Relaxed structures from a DFT study of Si on Ga's site near the interface of amorphous SiO2 on amorphous InGaZnO4

They can include metastable forms and reference structures, such as a clean host or a free molecule. Learned potentials proposed many of the starting structures, and made any amorphous part.

A periodic cell (Ga19In20O150Si36Zn20, charge +3), relaxed in r2SCAN:
245
Lattice="11 0 0 0 11 0 0 0 26.3236" pbc="T T T"
Si 9.36 10.154 0.135
O 4.748 10.294 0.135
O 7.669 9.98 0.207
O 6.806 1.905 0.435
O 4.732 3.723 0.539
O 1.546 7.428 0.528
O 9.784 0.599 0.618
Zn 0.354 5.798 0.634
Ga 6.324 0.168 0.742
Zn 8.896 2.222 0.667
O 2.198 2.557 0.771
O 2.06 10.434 0.839
In 5.438 5.817 0.863
O 9.454 6.115 0.937
O 6.546 7.568 1.179
O 10.044 9.066 1.169
In 8.555 7.675 1.811
Ga 0.939 8.759 1.844
Zn 3.356 3.686 1.932
In 1.835 1.045 2.206
O 9.161 3.266 2.339
O 0.638 4.625 2.299
O 6.091 10.813 2.514
O 4.34 5.388 2.637
Zn 4.652 9.381 2.642
O 2.734 8.474 2.798
Si 10.6 3.595 3.044
O 0.037 7.513 3.081
O 5.983 2.85 3.167
O 0.746 10.333 3.152
O 0.339 2.159 3.343
O 3.53 10.936 3.315
O 3.091 2.509 3.458
Zn 7.832 2.492 3.537
Zn 3.683 6.996 3.693
O 8.172 8.551 3.666
Ga 5.574 4.535 3.792
Zn 0.815 5.914 3.863
Zn 7.434 10.294 3.864
In 5.05 1.18 4.017
O 7.034 5.627 3.954
Ga 2.275 9.832 4.106
O 8.576 0.835 4.254
O 5.146 8.228 4.253
O 10.29 4.357 4.507
In 10.652 0.604 4.683
In 9.975 8.163 4.749
O 2.431 6.129 4.885
Zn 6.85 7.42 4.859
Ga 2.588 2.227 5.215
O 6.202 10.884 5.305
O 1.734 0.609 5.411
O 4.762 4.565 5.443
In 8.338 4.926 5.468
O 7.278 3.105 5.578
O 2.635 9.026 5.687
O 10.575 9.817 5.767
O 4.288 1.887 5.934
O 8.615 6.954 5.854
Zn 5.044 9.299 5.967
O 0.2 6.952 6.059
O 1.873 3.576 6.298
Ga 3.163 5.002 6.264
In 7.897 1.192 6.375
O 10.098 1.817 6.371
Zn 10.874 3.616 6.432
Ga 1.89 7.526 6.46
Ga 5.615 3.475 6.731
O 6.237 7.934 6.943
In 2.013 10.486 7.234
O 9.457 4.758 7.303
O 3.032 6.423 7.404
Ga 10.01 6.623 7.482
O 8.182 10.502 7.54
O 6.145 1.814 7.645
O 6.614 4.885 7.629
Zn 10.048 9.797 7.628
O 4.251 10.128 7.566
Ga 4.522 0.943 7.689
O 4.013 3.919 7.901
Ga 7.526 8.818 7.915
O 2.754 1.258 8.219
O 1.538 8.626 8.153
Zn 5.65 6.593 8.335
O 9.229 8.106 8.296
Zn 10.339 1.629 8.382
Ga 2.398 3.045 8.433
O 8.497 2.213 8.507
O 0.32 10.982 8.486
Ga 7.946 4.015 8.627
O 0.545 3.239 8.729
O 0.369 6.138 8.746
Ga 6.829 1.442 9.438
In 2.273 6.96 9.362
O 4.342 7.615 9.471
Ga 10.757 4.675 9.64
O 6.846 9.062 9.63
O 5.046 0.682 9.709
Zn 4.836 4.122 9.829
In 4.761 9.585 9.762
O 8.924 4.915 9.932
Zn 0.904 9.621 9.944
O 6.616 3.274 9.953
O 3.129 3.042 10.234
O 6.228 6.053 10.403
O 3.43 5.57 10.559
O 2.81 10.102 10.708
O 10.304 10.325 10.821
O 7.683 0.684 10.91
In 3.106 1.113 10.908
In 8.372 9.551 10.936
O 1.341 8.014 11.052
Ga 7.886 5.864 11.198
O 0.5 4.975 11.31
Ga 4.738 6.728 11.298
O 9.774 2.529 11.397
Zn 2.338 4.27 11.504
O 8.901 7.336 11.658
Ga 10.564 0.894 11.801
In 7.751 2.69 11.827
O 1.255 1.604 11.924
O 4.741 8.507 12.018
In 0.13 6.912 12.345
O 5.715 2.524 12.382
Zn 10.574 3.849 12.611
O 7.593 4.669 12.58
In 2.67 8.954 12.714
O 7.561 9.471 12.88
O 3.585 1.081 12.996
O 4.53 5.717 13.043
O 9.871 0.048 13.354
O 2.407 4.173 13.432
O 2.162 6.878 13.355
Si 5.067 1.508 13.51
Ga 5.71 9.177 13.535
O 5.913 0.127 13.648
O 10.226 5.506 13.632
Zn 8.485 7.875 13.591
Zn 7.884 0.212 13.733
O 10.375 8.402 13.663
O 1.321 10.197 13.712
In 1.882 2.025 13.943
In 5.925 4.26 13.863
Si 3.078 5.625 13.877
O 8.183 2.102 13.998
O 10.823 2.671 14.11
Si 10.795 9.899 14.122
O 6.586 7.696 14.347
O 4.038 9.225 14.493
O 5.017 2.559 14.725
Si 9.436 2.556 14.968
Si 9.744 5.465 15.183
O 8.617 6.66 15.361
O 9.059 4.04 15.5
O 6.346 5.268 15.533
O 3.409 5.64 15.454
Si 6.962 6.716 15.613
O 10.324 10.048 15.672
O 2.161 2.043 15.914
O 0 5.708 16.138
Si 4.015 9.697 16.076
O 9.698 1.559 16.196
O 5.347 10.594 16.247
O 7.861 10.781 16.417
O 2.705 10.539 16.482
Si 9.465 0.019 16.641
O 4.399 3.744 17.03
Si 3.565 5.111 16.992
O 6.602 7.415 17.009
Si 2.448 1.026 17.12
O 4.173 8.46 17.081
Si 6.48 0.184 17.223
O 6.277 1.785 17.353
O 2.066 4.923 17.586
Si 0.561 5.516 17.639
Si 4.951 2.54 17.936
O 4.421 6.111 17.942
Si 5.218 7.507 17.869
O 3.755 1.442 17.996
O 1.192 1.013 18.127
O 9.885 10.784 18.167
O 0.583 6.999 18.286
O 10.574 4.551 18.488
O 6.447 10.531 18.699
Si 10.883 0.744 19.025
O 10.03 2.091 19.302
O 5.713 8.082 19.303
O 5.36 3.11 19.398
O 2.607 8.1 19.62
Si 1.157 7.382 19.736
Si 10.332 3.599 19.776
Si 5.856 9.607 19.886
O 4.336 9.977 20.321
O 0.322 0.046 20.397
O 3.123 4.013 20.389
O 0.165 8.408 20.498
Si 4.703 3.881 20.646
O 1.333 6.024 20.587
O 0.659 3.505 20.68
O 9.139 4.18 20.735
O 5.246 5.399 20.84
Si 3.329 8.842 20.876
Si 1.785 4.564 21.081
O 6.73 9.761 21.231
Si 0.611 9.749 21.306
O 2.174 9.6 21.715
O 4.063 7.693 21.771
O 4.975 3.064 22.016
Si 5.025 6.43 22.066
Si 8.845 4.005 22.312
O 6.506 6.977 22.392
O 7.561 3.069 22.544
O 1.968 4.665 22.679
O 10.803 9.895 22.675
Si 6.732 10.386 22.745
O 6.061 0.856 22.783
O 8.919 8.079 22.932
Si 6.123 2.446 22.957
O 10.172 3.452 23.051
O 8.55 5.441 23.114
O 8.3 10.636 23.108
Si 7.843 6.934 23.248
O 4.406 5.582 23.338
Si 9.442 9.55 23.421
O 6.04 9.421 23.827
Si 2.95 5.063 23.879
O 5.82 2.844 24.511
Si 10.599 3.445 24.616
O 2.348 6.354 24.675
O 3.004 3.72 24.819
O 0.766 2.361 24.877
O 7.509 6.974 24.852
O 9.769 9.595 25.002
O 2.824 9.085 25.123
O 3.014 0.935 25.199
O 10.922 4.942 25.208
O 9.17 3.177 25.384
Si 2.283 2.396 25.458
In 8.718 5.309 25.54
In 6.12 8.496 25.611
Si 2.731 7.547 25.693
Si 3.143 10.472 25.938
Si 6.04 3.197 26.06
O 4.29 7.254 26.159
O 6.929 4.56 26.3

A periodic cell (Ga19In20O150Si36Zn20, charge +4, net moment 1 μB), relaxed in r2SCAN:
245
Lattice="11 0 0 0 11 0 0 0 26.3236" pbc="T T T"
Si 9.354 10.147 0.117
O 4.748 10.28 0.136
O 7.667 9.976 0.196
O 6.81 1.899 0.431
O 4.741 3.719 0.54
O 1.55 7.424 0.529
O 9.78 0.596 0.599
Zn 0.355 5.803 0.634
Ga 6.321 0.163 0.738
Zn 8.89 2.218 0.671
O 2.205 2.548 0.771
O 2.06 10.419 0.841
In 5.439 5.81 0.859
O 9.455 6.118 0.925
O 6.544 7.562 1.175
O 10.044 9.072 1.158
In 8.551 7.678 1.8
Ga 0.951 8.766 1.836
Zn 3.364 3.676 1.929
In 1.839 1.04 2.206
O 9.158 3.258 2.338
O 0.63 4.622 2.295
O 6.088 10.811 2.513
O 4.337 5.386 2.636
Zn 4.651 9.38 2.638
O 2.745 8.472 2.804
Si 10.598 3.588 3.043
O 0.043 7.518 3.073
O 5.98 2.849 3.174
O 0.748 10.33 3.154
O 0.338 2.153 3.342
O 3.528 10.933 3.321
O 3.09 2.508 3.462
Zn 7.826 2.485 3.534
Zn 3.687 6.988 3.692
O 8.17 8.555 3.659
Ga 5.567 4.535 3.794
Zn 0.819 5.914 3.841
Zn 7.43 10.299 3.864
In 5.044 1.18 4.021
O 7.027 5.629 3.954
Ga 2.274 9.828 4.11
O 8.575 0.838 4.261
O 5.154 8.219 4.266
O 10.287 4.348 4.506
In 10.65 0.605 4.686
In 9.974 8.168 4.737
O 2.42 6.135 4.889
Zn 6.855 7.424 4.862
Ga 2.581 2.227 5.216
O 6.196 10.886 5.31
O 1.73 0.607 5.422
O 4.756 4.572 5.446
In 8.344 4.921 5.451
O 7.268 3.11 5.591
O 2.638 9.023 5.694
O 8.596 6.958 5.832
O 10.586 9.814 5.766
O 4.279 1.889 5.943
Zn 5.043 9.308 5.977
O 0.179 6.957 6.059
O 1.862 3.574 6.303
Ga 3.157 5 6.271
In 7.883 1.193 6.379
O 10.095 1.808 6.386
Zn 10.862 3.613 6.435
Ga 1.88 7.513 6.434
Ga 5.607 3.477 6.732
O 6.246 7.942 6.954
In 2.01 10.482 7.237
O 9.443 4.765 7.294
O 3.016 6.429 7.402
Ga 10.008 6.618 7.492
O 8.186 10.508 7.543
Zn 10.042 9.787 7.615
O 4.248 10.134 7.578
Ga 4.507 0.951 7.695
O 6.129 1.82 7.66
O 6.585 4.879 7.663
O 3.992 3.919 7.896
Ga 7.524 8.833 7.939
O 2.733 1.252 8.235
O 1.513 8.641 8.164
Zn 5.662 6.599 8.349
O 9.224 8.103 8.289
Zn 10.308 1.638 8.399
Ga 2.376 3.046 8.423
O 8.469 2.223 8.523
O 0.29 10.985 8.51
Ga 7.925 4.018 8.645
O 0.525 3.235 8.729
O 0.371 6.133 8.745
Ga 6.813 1.455 9.45
In 2.271 6.962 9.354
O 4.339 7.628 9.462
Ga 10.754 4.674 9.643
O 6.844 9.093 9.648
O 5.026 0.697 9.733
Zn 4.812 4.127 9.811
In 4.755 9.598 9.778
O 8.922 4.93 9.921
Zn 0.882 9.604 9.941
O 6.584 3.274 10.008
O 3.106 3.05 10.227
O 6.244 6.089 10.404
O 3.437 5.575 10.55
O 2.791 10.101 10.707
O 10.299 10.329 10.823
O 7.654 0.706 10.932
In 3.057 1.115 10.877
O 1.34 8.016 11.046
In 8.342 9.585 10.992
Ga 7.905 5.895 11.182
O 0.495 4.982 11.312
Ga 4.738 6.747 11.281
O 9.768 2.544 11.399
Zn 2.335 4.28 11.503
O 8.914 7.36 11.661
Ga 10.546 0.906 11.806
O 1.235 1.612 11.915
In 7.753 2.675 11.86
O 4.74 8.519 12.014
In 0.125 6.921 12.344
O 5.689 2.615 12.509
Zn 10.562 3.87 12.615
O 7.631 4.682 12.557
In 2.67 8.957 12.724
O 7.556 9.475 12.932
O 3.564 1.108 12.985
O 4.526 5.741 13.029
O 9.868 0.044 13.345
O 2.411 4.172 13.428
O 2.159 6.881 13.352
Si 5.037 1.47 13.51
Ga 5.717 9.147 13.548
O 10.225 5.522 13.638
Zn 8.504 7.878 13.609
O 5.892 0.13 13.656
O 10.401 8.41 13.67
O 1.335 10.228 13.71
In 5.985 4.408 13.842
Zn 7.878 0.187 13.883
In 1.831 2.007 13.936
Si 3.073 5.626 13.871
O 8.174 2.108 14.006
O 10.805 2.685 14.109
Si 10.809 9.912 14.116
O 6.58 7.661 14.361
O 4.037 9.204 14.495
O 5.072 2.619 14.682
Si 9.42 2.577 14.975
Si 9.76 5.48 15.196
O 3.436 5.629 15.441
O 8.642 6.68 15.386
O 9.057 4.061 15.504
O 6.381 5.264 15.582
Si 6.988 6.724 15.646
O 10.338 10.072 15.666
O 2.24 1.999 15.879
O 0.032 5.699 16.133
Si 4.011 9.659 16.085
O 9.689 1.577 16.199
O 5.343 10.566 16.241
O 7.859 10.79 16.361
O 2.705 10.497 16.505
Si 9.467 0.032 16.633
O 4.399 3.691 16.972
Si 3.588 5.082 16.976
O 6.626 7.428 17.036
Si 2.452 0.998 17.115
O 4.181 8.418 17.081
Si 6.48 0.159 17.209
O 6.259 1.757 17.337
O 2.091 4.899 17.573
Si 0.59 5.505 17.637
Si 4.938 2.516 17.935
O 4.462 6.061 17.93
Si 5.229 7.476 17.881
O 3.746 1.416 18.012
O 1.165 1.012 18.081
O 9.854 10.793 18.163
O 0.621 6.988 18.279
O 10.593 4.55 18.485
O 6.476 10.492 18.676
Si 10.874 0.748 19.009
O 10.027 2.096 19.296
O 5.709 8.057 19.317
O 5.351 3.123 19.376
O 2.633 8.087 19.624
Si 1.179 7.375 19.735
Si 10.336 3.602 19.773
Si 5.87 9.589 19.877
O 4.355 9.977 20.31
O 0.33 0.047 20.374
O 3.12 4.003 20.386
O 0.184 8.409 20.481
Si 4.701 3.885 20.637
O 1.341 6.021 20.595
O 0.657 3.5 20.686
O 9.143 4.186 20.732
O 5.234 5.406 20.833
Si 3.345 8.847 20.875
Si 1.786 4.556 21.084
O 6.745 9.753 21.222
Si 0.623 9.753 21.286
O 2.186 9.616 21.698
O 4.073 7.707 21.787
O 4.985 3.067 22.002
Si 5.025 6.432 22.063
Si 8.847 4.005 22.308
O 6.51 6.97 22.388
O 7.567 3.068 22.544
O 1.97 4.652 22.684
O 10.809 9.897 22.654
Si 6.74 10.388 22.73
O 6.066 0.855 22.764
Si 6.127 2.444 22.947
O 8.926 8.077 22.916
O 10.172 3.444 23.051
O 8.558 5.439 23.121
O 8.308 10.636 23.098
Si 7.848 6.935 23.239
O 4.408 5.581 23.336
Si 9.451 9.546 23.402
O 6.053 9.425 23.82
Si 2.958 5.052 23.878
O 5.822 2.832 24.504
Si 10.614 3.436 24.606
O 2.345 6.336 24.681
O 3.017 3.71 24.82
O 7.516 6.985 24.844
O 0.778 2.356 24.873
O 9.772 9.595 24.985
O 2.823 9.074 25.119
O 3.018 0.923 25.202
O 10.924 4.94 25.202
O 9.196 3.182 25.402
Si 2.295 2.388 25.457
In 8.714 5.316 25.526
In 6.114 8.49 25.603
Si 2.733 7.536 25.689
Si 3.143 10.459 25.937
Si 6.043 3.191 26.05
O 4.293 7.246 26.151
O 6.934 4.554 26.286

A periodic cell (Ga19In20O150Si36Zn20, net moment 1 μB), relaxed in r2SCAN:
245
Lattice="11 0 0 0 11 0 0 0 26.3236" pbc="T T T"
O 4.791 10.335 0.046
Si 9.356 10.124 0.135
O 7.667 10.004 0.178
O 6.828 1.913 0.424
O 9.811 0.584 0.528
O 4.732 3.712 0.53
O 1.542 7.44 0.528
Zn 0.383 5.775 0.65
Ga 6.328 0.182 0.749
Zn 8.917 2.202 0.67
O 2.203 2.57 0.751
O 2.123 10.495 0.82
In 5.45 5.828 0.906
O 9.488 6.094 0.934
O 6.619 7.541 1.162
O 10.025 9.056 1.19
Zn 3.348 3.696 1.942
In 8.611 7.611 1.909
Ga 0.902 8.712 1.917
In 1.852 1.046 2.212
O 9.161 3.262 2.318
O 0.649 4.615 2.291
O 6.086 10.798 2.503
O 4.321 5.377 2.638
Zn 4.653 9.368 2.709
O 2.665 8.463 2.825
Si 10.602 3.587 3.029
O 5.974 2.849 3.144
O 10.943 7.469 3.096
O 0.733 10.323 3.132
O 0.326 2.143 3.313
O 3.535 10.918 3.316
O 3.078 2.496 3.447
Zn 7.827 2.49 3.545
Zn 3.64 6.986 3.704
O 8.156 8.54 3.711
Ga 5.574 4.53 3.798
O 7.038 5.624 3.939
Zn 0.745 5.892 3.95
Zn 7.418 10.286 3.888
In 5.055 1.176 4.026
Ga 2.253 9.856 4.137
O 8.572 0.823 4.231
O 5.119 8.192 4.248
O 10.288 4.355 4.485
In 10.639 0.598 4.688
In 9.95 8.17 4.816
O 2.414 6.097 4.882
Zn 6.827 7.402 4.892
Ga 2.586 2.219 5.218
O 6.169 10.861 5.303
O 1.745 0.586 5.374
O 4.76 4.563 5.445
In 8.319 4.915 5.492
O 7.266 3.087 5.556
O 2.653 9.011 5.69
O 10.655 9.805 5.788
O 4.287 1.893 5.924
O 8.608 6.936 5.89
Zn 5.016 9.283 5.98
O 0.206 6.921 6.062
O 1.861 3.571 6.281
Ga 3.153 4.993 6.269
In 7.918 1.195 6.388
O 10.104 1.81 6.351
Zn 10.871 3.591 6.45
Ga 1.886 7.531 6.499
Ga 5.602 3.461 6.738
O 6.216 7.911 6.938
In 1.98 10.474 7.241
O 9.465 4.736 7.304
O 3.037 6.406 7.413
O 8.207 10.443 7.449
Ga 10.017 6.597 7.502
O 6.133 1.793 7.635
O 6.63 4.873 7.602
O 4.229 10.117 7.585
Ga 4.504 0.932 7.694
Zn 10.067 9.773 7.66
O 4.007 3.905 7.908
Ga 7.527 8.789 7.893
O 1.539 8.59 8.143
O 2.734 1.265 8.16
Zn 5.651 6.579 8.35
O 9.227 8.08 8.307
Zn 10.339 1.606 8.404
O 8.481 2.191 8.479
Ga 2.393 3.03 8.456
O 0.329 10.966 8.493
Ga 7.946 3.995 8.629
O 0.542 3.227 8.736
O 0.377 6.114 8.76
Ga 6.8 1.45 9.437
In 2.277 6.952 9.385
O 4.342 7.609 9.487
O 6.839 9.082 9.596
O 5.008 0.699 9.704
Ga 10.766 4.654 9.665
In 4.754 9.588 9.759
O 6.606 3.29 9.931
Zn 4.821 4.098 9.854
O 8.932 4.893 9.929
Zn 0.918 9.647 10.003
O 3.112 3.021 10.249
O 6.263 6.079 10.409
O 3.462 5.546 10.58
O 2.83 10.107 10.749
O 7.651 0.686 10.878
In 8.353 9.618 10.907
O 10.3 10.331 10.87
In 3.132 1.114 10.994
O 1.37 7.992 11.076
Ga 7.909 5.84 11.213
O 0.517 4.965 11.327
Ga 4.763 6.721 11.308
O 9.755 2.515 11.42
Zn 2.344 4.26 11.532
O 8.947 7.293 11.662
Ga 10.564 0.896 11.838
In 7.724 2.653 11.828
O 1.261 1.603 11.973
O 4.756 8.495 12.031
In 0.122 6.907 12.343
O 5.691 2.507 12.354
Zn 10.548 3.839 12.616
O 7.596 4.642 12.586
In 2.685 8.925 12.723
O 7.569 9.472 12.836
O 3.59 1.106 13.072
O 4.559 5.72 13.072
O 9.915 0.062 13.423
O 2.175 6.866 13.388
Si 5.096 1.534 13.544
O 2.444 4.169 13.463
Ga 5.748 9.193 13.519
O 10.225 5.503 13.649
Zn 8.498 7.887 13.55
O 5.921 0.132 13.656
Zn 7.9 0.204 13.729
O 10.392 8.392 13.694
O 1.359 10.159 13.754
In 5.943 4.221 13.898
Si 3.107 5.625 13.892
In 1.888 2.041 13.994
O 8.203 2.105 14.017
O 10.843 2.694 14.146
Si 10.826 9.886 14.145
O 6.623 7.739 14.387
O 4.069 9.213 14.504
O 5.09 2.532 14.79
Si 9.452 2.555 14.979
Si 9.748 5.461 15.193
O 8.64 6.653 15.411
O 9.079 4.034 15.543
O 6.349 5.292 15.544
O 3.417 5.648 15.482
Si 6.985 6.728 15.618
O 10.371 10.03 15.713
O 2.103 2.043 15.974
O 0.025 5.702 16.139
Si 4.043 9.698 16.069
O 9.714 1.556 16.219
O 5.375 10.592 16.267
O 2.737 10.537 16.49
O 7.894 10.764 16.452
Si 9.499 0.013 16.649
Si 3.589 5.12 17.009
O 6.634 7.417 17.035
Si 2.466 1.019 17.133
O 4.398 3.747 17.067
O 4.199 8.469 17.094
Si 6.51 0.185 17.227
O 6.315 1.785 17.38
O 2.09 4.948 17.624
Si 0.58 5.523 17.632
Si 4.969 2.528 17.93
Si 5.244 7.511 17.867
O 3.788 1.422 18.005
O 4.442 6.12 17.965
O 1.261 0.947 18.211
O 9.912 10.779 18.185
O 0.581 7.01 18.285
O 10.595 4.564 18.498
O 6.472 10.536 18.712
Si 10.915 0.725 19.045
O 10.075 2.088 19.302
O 5.726 8.083 19.316
O 5.378 3.088 19.406
O 2.618 8.129 19.602
Si 1.177 7.393 19.722
Si 10.356 3.597 19.77
Si 5.881 9.608 19.887
O 4.364 9.985 20.337
O 3.139 3.991 20.41
O 0.278 0.041 20.454
O 0.185 8.401 20.509
Si 4.722 3.856 20.649
O 1.381 6.036 20.568
O 0.672 3.526 20.694
O 9.147 4.159 20.72
O 5.259 5.377 20.841
Si 3.348 8.848 20.865
Si 1.807 4.576 21.084
O 6.762 9.763 21.227
Si 0.622 9.739 21.328
O 4.066 7.68 21.748
O 2.196 9.607 21.707
O 4.994 3.038 22.019
Si 5.037 6.423 22.053
Si 8.854 3.991 22.3
O 6.518 6.971 22.363
O 7.576 3.045 22.528
O 1.977 4.708 22.679
O 10.847 9.838 22.721
O 6.095 0.836 22.805
Si 6.772 10.366 22.75
O 8.93 8.058 22.889
Si 6.143 2.429 22.968
O 10.181 3.445 23.042
O 8.552 5.429 23.072
O 8.346 10.619 23.095
Si 7.851 6.918 23.227
O 4.419 5.586 23.328
Si 9.461 9.508 23.431
O 6.096 9.376 23.81
Si 2.959 5.092 23.887
O 5.839 2.846 24.508
Si 10.61 3.456 24.611
O 2.376 6.391 24.673
O 0.785 2.375 24.848
O 3.011 3.744 24.806
O 7.529 6.96 24.824
O 9.75 9.505 25.012
O 3.035 0.965 25.146
O 2.834 9.107 25.12
O 10.943 4.953 25.184
Si 2.297 2.413 25.449
O 9.187 3.182 25.381
In 8.727 5.312 25.559
In 6.162 8.504 25.638
Si 2.744 7.577 25.716
Si 3.176 10.51 25.915
Si 6.047 3.202 26.066
O 4.3 7.28 26.187
O 6.928 4.569 26.285

A periodic cell (Ga19In20O150Si36Zn20, charge +1), relaxed in r2SCAN:
245
Lattice="11 0 0 0 11 0 0 0 26.3236" pbc="T T T"
Si 9.361 10.052 0.136
O 4.772 10.316 0.066
O 7.672 10.013 0.225
O 6.834 1.877 0.377
Zn 0.796 5.705 0.376
O 4.743 3.692 0.515
O 1.652 7.452 0.547
O 9.895 0.469 0.626
Zn 8.915 2.051 0.599
O 2.208 2.502 0.735
Ga 6.288 0.173 0.771
O 2.067 10.422 0.753
In 5.515 5.803 0.955
O 6.801 7.432 1.102
O 10.019 8.874 1.076
O 9.267 5.648 1.378
Zn 3.373 3.615 1.899
O 0.582 4.722 2.016
In 8.678 7.563 2.032
Ga 0.936 8.679 1.961
In 1.603 0.965 2.092
O 9.192 3.134 2.199
Si 10.005 4.524 2.413
O 6.015 10.835 2.522
O 4.32 5.428 2.601
Zn 4.524 9.511 2.761
O 2.674 8.531 2.856
O 6.084 2.885 3.128
O 10.879 7.479 3.082
O 0.653 10.245 3.122
O 3.389 0.101 3.269
Zn 7.902 2.501 3.563
O 3.442 2.847 3.604
O 0.813 2.076 3.664
Zn 3.633 7.02 3.712
O 8.136 8.605 3.728
Ga 5.476 4.497 3.807
O 6.932 5.662 3.929
Zn 7.349 10.34 3.919
O 9.912 4.906 4.005
Zn 0.682 5.894 4.028
In 4.984 1.311 4.052
O 5.1 8.258 4.207
Ga 2.199 9.974 4.208
O 8.584 0.829 4.261
In 10.658 0.67 4.733
O 2.39 6.065 4.822
In 9.922 8.22 4.841
Zn 6.77 7.435 4.886
Ga 2.325 2.255 4.96
O 6.076 10.927 5.287
O 1.821 0.498 5.48
O 4.784 4.68 5.498
In 8.233 4.984 5.479
O 7.261 3.111 5.573
O 2.687 8.977 5.664
O 10.68 9.835 5.782
O 8.559 7.003 5.901
O 4.188 1.972 5.957
O 0.19 6.937 6.032
Zn 4.956 9.305 5.964
O 1.797 3.563 6.245
Ga 3.103 4.954 6.23
In 7.905 1.241 6.419
O 10.09 1.835 6.404
Ga 1.875 7.54 6.485
Ga 5.537 3.462 6.734
Zn 10.894 3.56 6.712
O 6.174 7.933 6.918
O 9.45 4.765 7.226
O 8.207 10.415 7.335
In 1.991 10.461 7.309
O 2.981 6.372 7.382
Ga 10.006 6.607 7.488
Ga 4.449 0.968 7.597
O 6.604 4.879 7.604
Zn 10.064 9.776 7.644
O 4.218 10.141 7.586
O 6.101 1.798 7.651
O 3.969 3.916 7.923
Ga 7.518 8.787 7.855
O 1.512 8.574 8.123
O 2.723 1.24 8.279
Zn 5.629 6.581 8.325
O 9.221 8.089 8.296
Zn 10.281 1.559 8.499
O 8.452 2.199 8.491
Ga 2.391 3.016 8.473
O 0.301 10.951 8.528
Ga 7.886 3.989 8.642
O 0.519 3.226 8.741
O 0.36 6.094 8.734
In 2.265 6.949 9.366
Ga 6.717 1.458 9.47
O 4.33 7.617 9.453
O 6.841 9.113 9.557
O 4.982 0.689 9.745
Ga 10.747 4.666 9.686
In 4.747 9.595 9.745
O 6.571 3.302 9.94
Zn 4.791 4.112 9.862
O 8.912 4.905 9.894
Zn 0.889 9.646 10.047
O 3.091 3.042 10.268
O 6.257 6.097 10.396
O 3.448 5.567 10.575
O 2.808 10.091 10.743
O 7.647 0.698 10.86
In 8.329 9.63 10.906
O 10.273 10.341 10.89
In 3.118 1.108 10.96
O 1.354 7.976 11.057
Ga 7.9 5.845 11.206
O 0.509 4.971 11.329
Ga 4.759 6.729 11.301
O 9.762 2.518 11.407
Zn 2.342 4.281 11.546
O 8.943 7.293 11.651
In 7.735 2.643 11.839
Ga 10.56 0.897 11.87
O 1.259 1.593 11.967
O 4.759 8.502 12.012
O 5.704 2.504 12.352
In 0.123 6.912 12.353
Zn 10.55 3.838 12.624
O 7.6 4.639 12.571
In 2.692 8.933 12.719
O 7.569 9.478 12.836
O 3.594 1.097 13.041
O 4.562 5.721 13.057
O 9.91 0.059 13.447
O 2.184 6.877 13.378
Si 5.094 1.527 13.531
O 2.442 4.182 13.468
Zn 8.498 7.885 13.541
Ga 5.752 9.19 13.513
O 10.233 5.501 13.649
O 5.923 0.129 13.661
O 10.389 8.39 13.696
O 1.357 10.154 13.745
Zn 7.897 0.198 13.774
In 5.941 4.214 13.889
Si 3.114 5.636 13.889
In 1.906 2.039 13.982
O 8.212 2.106 14.022
O 10.852 2.679 14.135
Si 10.829 9.881 14.156
O 6.626 7.724 14.366
O 4.082 9.207 14.499
O 5.072 2.527 14.775
Si 9.468 2.55 14.984
Si 9.759 5.463 15.196
O 8.646 6.651 15.404
O 9.104 4.031 15.548
O 6.359 5.282 15.531
O 3.434 5.665 15.475
Si 6.992 6.721 15.603
O 10.388 10.019 15.726
O 2.116 2.045 15.96
O 0.038 5.718 16.135
Si 4.058 9.691 16.066
O 9.733 1.55 16.221
O 5.395 10.576 16.276
O 2.755 10.538 16.474
O 7.91 10.768 16.452
Si 9.517 0.008 16.659
O 4.409 3.744 17.043
Si 3.606 5.122 16.998
O 6.639 7.418 17.014
Si 2.483 1.02 17.117
O 4.2 8.459 17.093
Si 6.525 0.183 17.233
O 6.323 1.782 17.387
O 2.109 4.953 17.617
Si 0.601 5.529 17.624
Si 4.975 2.534 17.919
Si 5.256 7.504 17.855
O 3.797 1.427 17.999
O 4.465 6.108 17.965
O 1.277 0.938 18.191
O 9.926 10.774 18.197
O 0.599 7.008 18.294
O 10.625 4.561 18.489
O 6.498 10.535 18.722
Si 10.943 0.722 19.039
O 10.108 2.087 19.296
O 5.745 8.071 19.304
O 5.365 3.119 19.394
O 2.642 8.082 19.627
Si 1.175 7.399 19.734
Si 10.394 3.593 19.757
Si 5.895 9.593 19.878
O 4.376 9.969 20.322
O 0.331 0.07 20.46
O 3.174 4.124 20.451
O 0.198 8.444 20.489
Si 4.752 3.894 20.65
O 1.315 6.066 20.633
O 0.709 3.531 20.693
O 9.17 4.142 20.697
O 5.375 5.38 20.892
Si 3.378 8.827 20.868
Si 1.802 4.615 21.111
O 6.753 9.712 21.239
Si 0.664 9.76 21.322
O 2.23 9.589 21.715
O 4.119 7.675 21.765
O 4.988 3.03 22.003
Si 5.087 6.424 22.09
Si 8.858 3.977 22.266
O 7.576 3.041 22.514
O 6.532 6.975 22.53
O 1.952 4.723 22.723
O 10.895 9.86 22.723
Si 6.801 10.36 22.737
O 6.1 0.819 22.776
O 8.974 8.071 22.846
Si 6.142 2.413 22.937
O 10.178 3.414 23.025
O 8.599 5.415 23.033
O 8.383 10.643 23.017
Si 7.952 6.903 23.244
O 4.42 5.576 23.341
Si 9.486 9.532 23.381
Si 2.994 5.033 23.898
O 6.184 9.399 23.866
O 5.832 2.82 24.482
Si 10.59 3.442 24.582
O 3.042 3.666 24.786
O 2.427 6.26 24.836
O 0.78 2.398 24.856
O 7.762 6.962 24.875
O 9.718 9.543 24.972
O 3.012 0.908 25.109
O 2.902 9.055 25.078
O 10.858 4.988 25.162
Si 2.304 2.356 25.429
O 9.2 3.158 25.394
In 8.74 5.267 25.661
Si 2.863 7.562 25.734
In 6.287 8.478 25.653
Si 3.176 10.465 25.894
Si 6.042 3.171 26.035
O 6.912 4.55 26.237
O 4.422 7.279 26.184
